GGA-PBEsol gives Ga substituting for Al in MgAlNO (Pca21) (6.25% Ga) a calculated largest gap near EF of 2.812 eV and a calculated HOMO-LUMO gap of 2.812 eV.

HSE gives S substituting for As (next to 4 Al) in GaAl2AsSb2 (P3m1) (1 in 8) a calculated largest gap near EF of 0.326 eV and a calculated HOMO-LUMO gap of 0.000 eV.

GGA-PBEsol gives Sn4PtS10 (P-3m1, trigonal) a calculated largest gap near EF of 0.692 eV and a calculated HOMO-LUMO gap of 0.692 eV.

HSE predicts that an Al atom occupying a B lattice site (AlB) in β-sodium tetrahydridoborate (P42/nmc, tetragonal) (on 1 of 8 sublattice sites) has a calculated largest gap near EF of 7.237 eV and a calculated HOMO-LUMO gap of 7.237 eV.